Calculated properties

Q: What does DFT-HSE06 give for the (010) surface of magnesium cadmium mercury selenide (Mg2CdHgSe4) (Cm, monoclinic) (t_film = 6.4 Å)?
A: The ionization potential is 6.3 eV.

Task: estimate the DFT-PBEsol result for a neutral Bi vacancy (V(Bi)) in a sheet of calcium bismuth sulfide (CaBi2S4) (28-atom supercell) (remark: doubtful).
Answer: ionization potential 5.7 eV

Q: What does HISS give for Pb2SeTe (101) (I4_1/amd, tetragonal) (t_film = 11.2 Å)?
A: The ionization potential is 4.9 eV.

Q: What does DFT-HSE06 give for the (100) surface of lutetium copper arsenide (LuCuAs2) (P4/nmm, tetragonal) (t_film = 3.8 Å)?
A: The ionization potential is 4.7 eV.

Q: What does DFT-PBEsol give for BaSe2S (100) (P-42_1m, tetragonal) (t_film = 14.1 Å)?
A: The ionization potential is 5.0 eV.

Task: estimate the DFT-HSE06 result for the (100) surface of calcium zinc oxide (Ca4ZnO5) (I4, tetragonal) (t_film = 11.0 Å).
Answer: ionization potential 4.9 eV

Task: estimate the DFT-r2SCAN result for Se substituting for O in a sheet of LaOAt (1 in 8).
Answer: ionization potential 6.1 eV

Q: What does r²SCAN+D4 give for MgCdSSe (010) (Cm, monoclinic) (t_film = 10.4 Å)?
A: The ionization potential is 6.3 eV.

Task: estimate the DFT-HSE06 result for Rb2IrO2F4 (110) (C2/m, monoclinic) (t_film = 20.7 Å).
Answer: ionization potential 5.4 eV

Task: estimate the DFT (LDA) result for TlHF2 (100) (I4/mcm, tetragonal) (t_film = 8.8 Å).
Answer: ionization potential 7.3 eV

Q: What does HSE06+D3(BJ) give for a free-standing 2D crystal of hafnium zirconium vanadium sulfide (HfZrVS6) (Cm, monoclinic) (layer count 2) (remark: doubtful)?
A: The ionization potential is 6.6 eV.

Q: What does mBEEF give for a slab model of the (001) surface of bismuth aluminum oxide (BiAlO3) (ca. 10 Å thick, in the ordered crystal's own setting)?
A: The ionization potential is 6.1 eV.